Calculated properties

With r2SCAN, we obtain for La8MgAl7O24 (Pm-3m) (remark: has imaginary modes; without LO-TO splitting) a top optical phonon of 778 cm-1.
With r2SCAN, we obtain for Sc4N2S3 (C2/m) (remark: without LO-TO splitting) a top optical phonon of 734 cm-1.
With r2SCAN, we obtain for rhombohedral SrSiF (No. 166) (remark: without LO-TO splitting) a top optical phonon of 387 cm-1.
Calculations on hexagonal BaSb (No. 187) with r2SCAN+rVV10 (remark: without LO-TO splitting) yield a top optical phonon of 130 cm-1.
Calculations on tetragonal Sr2Fe2OS2F2 (No. 139) with r2SCAN (remark: without LO-TO splitting) yield a top optical phonon of 474 cm-1.
With r2SCAN, we obtain for cubic CaSiF6 (No. 225) (remark: has imaginary modes; without LO-TO splitting) a top optical phonon of 717 cm-1.
With r2SCAN, we obtain for monoclinic LuRuO4 (No. 14) (remark: without LO-TO splitting) a top optical phonon of 766 cm-1.
Calculations on tetragonal NdTeCl (No. 129) with r2SCAN+rVV10 (remark: without LO-TO splitting) yield a top optical phonon of 259 cm-1.
Calculations on Ag2CoScF7 (Imma) with r2SCAN+U (remark: has imaginary modes; without LO-TO splitting) yield a top optical phonon of 553 cm-1.
Calculations on KNaSmTaO5 (P4/nmm) with r2SCAN (remark: without LO-TO splitting) yield a top optical phonon of 821 cm-1.
With r2SCAN, we obtain for half-Heusler ThPtSn (remark: without LO-TO splitting) a top optical phonon of 142 cm-1.
With r2SCAN, we obtain for monoclinic Ca2Al2SiO7 (No. 4) (remark: without LO-TO splitting) a top optical phonon of 1014 cm-1.
With r2SCAN, we obtain for triclinic HfZr3O8 (No. 2) (remark: without LO-TO splitting) a top optical phonon of 756 cm-1.
Calculations on monoclinic Tl2ZrS3 (No. 11) with r2SCAN+rVV10 (remark: without LO-TO splitting) yield a top optical phonon of 324 cm-1.
Calculations on In2GeSe4 (C2/m) with r2SCAN+rVV10 (remark: has imaginary modes; without LO-TO splitting) yield a top optical phonon of 198 cm-1.
Calculations on cubic SnSe2 (No. 227) with r2SCAN+rVV10 (remark: without LO-TO splitting) yield a top optical phonon of 237 cm-1.
Calculations on rhombohedral LaCeN2 (No. 166) with r2SCAN (remark: without LO-TO splitting) yield a top optical phonon of 391 cm-1.
Calculations on rhombohedral KYTe2 (No. 166) with r2SCAN+rVV10 (remark: without LO-TO splitting) yield a top optical phonon of 186 cm-1.
With r2SCAN, we obtain for rhombohedral KScO2 (No. 166) (remark: without LO-TO splitting) a top optical phonon of 534 cm-1.
Calculations on orthorhombic Sr(AsF6)(BF4) (No. 62) with r2SCAN (remark: has imaginary modes; without LO-TO splitting) yield a top optical phonon of 1120 cm-1.
Calculations on orthorhombic Ba4GeSiS8 (No. 26) with r2SCAN+rVV10 (remark: without LO-TO splitting) yield a top optical phonon of 548 cm-1.
With r2SCAN, we obtain for monoclinic Li2WO3(TeO3) (No. 14) (remark: without LO-TO splitting) a top optical phonon of 957 cm-1.
With r2SCAN, we obtain for K3(SeO4)F (I4/mcm) (remark: without LO-TO splitting) a top optical phonon of 888 cm-1.
Calculations on BaNd2BeO5 (P21/c) with r2SCAN (remark: without LO-TO splitting) yield a top optical phonon of 799 cm-1.
With r2SCAN+U, we obtain for monoclinic Ca2CrAsO6 (No. 11) (remark: without LO-TO splitting) a top optical phonon of 780 cm-1.
With r2SCAN, we obtain for jarlite-type Na2Sr7Al6F34 (remark: without LO-TO splitting) a top optical phonon of 674 cm-1.
With r2SCAN+rVV10, we obtain for orthorhombic InCl (No. 63) (remark: without LO-TO splitting) a top optical phonon of 140 cm-1.
With r2SCAN, we obtain for trigonal Sr3HfTi2O9 (No. 164) (remark: without LO-TO splitting) a top optical phonon of 861 cm-1.
Calculations on AgZrF5 (Immm) with r2SCAN (remark: has imaginary modes; without LO-TO splitting) yield a top optical phonon of 601 cm-1.
Calculations on SrPdGa3 (Cmcm) with r2SCAN (remark: without LO-TO splitting) yield a top optical phonon of 211 cm-1.
With r2SCAN, we obtain for triclinic Sc4Hf3O12 (No. 2) (remark: without LO-TO splitting) a top optical phonon of 763 cm-1.
Calculations on rhombohedral MgSeO3·6H2O (No. 146) with r2SCAN+rVV10 (remark: without LO-TO splitting) yield a top optical phonon of 3463 cm-1.